First-principles data

crystal & space group & system & functional & remark & result & expt. \\
\hline
monoclinic Al$_{5}$As$_{2}$N$_{3}$ & #5 & - & HSE & - & mean nearest-neighbour (NN) distance of aluminum for a coordination number of 2 1.942 angstrom & - \\
tetragonal ordered Cd$_{0.2}$Hg$_{0.8}$S$_{0.4}$Se$_{0.6}$ (100) & #119 & slab thickness = 4.3 Å & HSE & - & calculated direct band gap 2.030 eV & - \\
orthorhombic Ba$_{2}$Se$_{3}$ & #36 & - & GGA-PBEsol & - & calculated direct band gap 1.192 eV & - \\
Ag2GeTe3 & Cmc21 & (110) surface, 13.2 Å film & HISS & doubtful: it includes the strain energy of another functional's geometry & γ$_{surf}$ 0.22 J/m^2 & - \\
orthorhombic Mn$_{3}$Rb$_{2}$Se$_{4}$ & #72 & neutral Mn monovacancy (VMn) (site 1 of 2), 36-atom supercell & optB88-vdW & not the ground state & net spin magnetic moment per cell 53 μ_B; maximum local spin moment 4.448 μ_B & - \\
NaN3 & R-3m & neutral O interstitial, 32-atom cell & r²SCAN & - & largest displacement of a host atom 1.228 angstrom & - \\
triclinic Ge$_{9}$Si$_{2}$Sn$_{3}$ & #1 & neutral Si monovacancy (VSi) (site 2 of 2), 28-atom supercell & GGA-PBEsol & - & DOS within ~0.4 eV of E$_{F}$ 0.215 states/eV per atom & - \\
Gd2S3-type Y2O3 & Pnma & - & DFT-LDA & doubtful: it includes the strain energy of another functional's geometry & formation energy per atom -3.85 eV atom⁻¹ & Y2O3 (cubic, Ia-3): formation enthalpy -1905 kJ/mol (298 K) \\
trigonal strontium zinc oxide (10$\bar{1}$0) & #152 & slab thickness = 16.3 Å & r²SCAN & - & γ$_{surf}$ 1.06 J/m^2 & - \\
monoclinic HfNb$_{2}$Te$_{6}$ & #12 & nanosheet, 1L & r2SCAN+D3(BJ) & - & formation energy per atom -0.53 eV atom⁻¹ & - \\
trigonal Al$_{2}$C$_{2}$La & #164 & neutral C interstitial (C$_\text{i}$), 30-atom host supercell, chemical potentials taken from the elemental phases & r²SCAN & - & formation enthalpy 2.23 eV & - \\
rhombohedral Ag$_{2}$Ba$_{4}$Ga & #166 & neutral Ga monovacancy (VGa), 28-atom supercell & GGA-PBEsol & - & DOS within ~0.4 eV of E$_{F}$ 0.843 states/eV per atom & - \\
orthorhombic InPd$_{2}$RhSn$_{2}$Y$_{3}$ (110) & #38 & slab thickness = 7.1 Å & HISS & - & calculated energy band gap 0.00 eV & - \\
hexagonal CrRh$_{2}$ & #194 & - & PET-OMat-S (machine-learned potential) & - & B$_{0}$ 239 GPa & - \\
orthorhombic cesium selenide (010) & #43 & slab thickness = 19.2 Å & PBEsol+D3(BJ) & doubtful: it includes the strain energy of another functional's geometry & γ$_{surf}$ 0.24 J/m^2 & - \\
trigonal Co$_{3}$Ru$_{5}$ & #156 & substitutional Mo on the Ru site (MoRu) (site 4 of 5), dopant: Mo, 20% & PBEsol+DMFT & - & largest long-lived d-shell local moment in the paramagnetic state 0.686 μ_B; largest instantaneous d-shell magnetic moment 1.756 μ_B & - \\
ilmenite-type SnTiO3 & R-3 & sheet, 2 layers & HSE & - & calculated direct band gap 2.654 eV & - \\
SrCaCr2O8 & C2/m & - & HSE & - & mixing enthalpy with respect to Imma CaCrO$_{4}$ and Imma SrCrO$_{4}$ 0.335 meV per atom & - \\
tetragonal AuZnZr$_{2}$ & #123 & - & GGA-PBEsol & - & formation energy per atom -0.40 eV atom⁻¹ & - \\
C15 NbCo2 & Fd-3m & - & PBEsol+DMFT & - & largest long-lived d-shell local moment in the paramagnetic state 0.259 μ_B; largest instantaneous d-shell magnetic moment 1.755 μ_B & - \\
KCa2O6I & R3 & neutral Ca vacancy (site 1 of 2), 40-atom cell, from the pure elements & HSE & doubtful: it includes the strain energy of another functional's geometry & formation enthalpy 10.20 eV & - \\
rhombohedral RbScTe$_{2}$ & #166 & - & DFT-LDA & - & directionally averaged hole effective mass (harmonic mean) 0.277 m0 & - \\
rhombohedral Br$_{6}$MnNa$_{2}$Sn & #146 & neutral Br antisite on the Sn site (BrSn), 40-atom supercell & r2SCAN+rVV10 & doubtful & net spin magnetic moment per cell 17 μ_B; maximum local spin moment 4.529 μ_B & - \\
rhombohedral Ni$_{5}$Pt$_{3}$ (11$\bar{2}$0) & #160 & slab thickness = 5.3 Å & r²SCAN & - & workfunction 4.79 eV & - \\